Computed values

Within DFT (r2SCAN), Pt2AuCu (P4/mmm) (remark: without LO-TO splitting) is found to have a highest optical phonon frequency at Γ of 187 cm⁻¹.
Within DFT (PBEsol), ordered Zr0.75Hf0.25Si (Pm) (remark: without LO-TO splitting) is found to have a highest optical phonon frequency at Γ of 406 cm⁻¹.
Within MACE-MPA-0 (machine-learned potential), In2AlN2Sb (P3m1) (remark: without LO-TO splitting) is found to have a highest optical phonon frequency at Γ of 524 cm⁻¹.
Ga3BP3Sb (Amm2) (keeping the Al3BP3Sb lattice) was studied in hybrid DFT (HSE06) (remark: without LO-TO splitting), where its highest optical phonon frequency at Γ equals 616 cm⁻¹.